DFT results

Ge$_{3}$O$_{8}$Si (P2), under uniaxial strain of +1.5% in the [100] direction; DFT-PBE; lattice constant a 4.374 Å; lattice constant b 5.310 Å; lattice constant c 4.743 Å; density 5.638 g/cm³; mean distance to the nearest neighbour 1.844 Å; shortest distance from Si to its first shell of neighbours 1.800 Å
Sc2TlP3 (P-6m2); optB88-vdW; volume 21.1 Å³ per atom
wurtzite gallium antimonide (P6$_{3}$mc), under uniaxial strain of -1% in the [11$\bar{2}$0] direction; PW91; volume 30.1 Å³ per atom
hcp Ni (P63/mmc); revPBE (remark: doubtful: it includes the strain energy of another functional's geometry); energy relative to the fcc structure 28.09 meV/atom